According to r2SCAN+rVV10, the (110) face of beta-Ni2P2O7 (film thickness 5.0 Å) (remark: not the ground state) has a largest spin moment on one atom of 1.694 μB.

According to r2SCAN meta-GGA, the (110) surface of UCo [I213] (4.4 Å film) (remark: doubtful) has a largest spin moment on one atom of 2.155 μB.

According to DFT-LDA, LiPrGe [P-62m] has a largest spin moment on one atom of 1.999 μB.

At the HSE06 hybrid DFT level, lead at the thallium position (Pb_Tl) in KTlTe2 [I4/mcm] (substituted fraction x = 1/8) shows a largest spin moment on one atom of 0.105 μB.

According to r2SCAN meta-GGA, Rb2Mn3Se4 [Ibam] (remark: not the ground state) has a largest spin moment on one atom of 4.494 μB.

According to N12, Ba4HfSn2RuO12 [R-3m] has a largest spin moment on one atom of 1.362 μB.

According to DD-r2SCANH, a neutral Si-on-Al antisite in SrAlSiN3 [P21] (48-atom cell) (remark: doubtful) has a largest spin moment on one atom of 0.024 μB.

According to HISS, an atomically thin sheet of MoSn4S10 [C2/m] (2L) has a largest spin moment on one atom of 1.498 μB.

According to HSE06+D3, an atomically thin sheet of PbMnBr4 [P2/m] (number of layers: 1) has a largest spin moment on one atom of 4.582 μB.

According to GGA-PBEsol, Mg4Ce2PtNi [Pm] has a largest spin moment on one atom of 0.509 μB.

At the r2SCAN meta-GGA level, the (110) surface of GdNbO4 [C2/c] (4.8 Å film) shows a largest spin moment on one atom of 6.892 μB.

At the r2SCAN+rVV10 level, AgMnInTe3 [P1] shows a largest spin moment on one atom of 4.460 μB.

According to HSE06 hybrid DFT, FeNb2O6 [C2/m] has a largest spin moment on one atom of 3.705 μB. As measured, FeNb2O6 (Pbcn) has an ordered moment of 3.87 μB (for Fe, 4.2 K).

According to TM, V5O12 [P1] has a largest spin moment on one atom of 0.752 μB.

At the HSE12s level, the (010) face of Ti5FeN6 [C2/m] (film thickness 13.4 Å) (remark: not the ground state) shows a largest spin moment on one atom of 3.665 μB.

According to r2SCAN meta-GGA, Li2MnSiO4 [Pmn21] has a largest spin moment on one atom of 4.226 μB.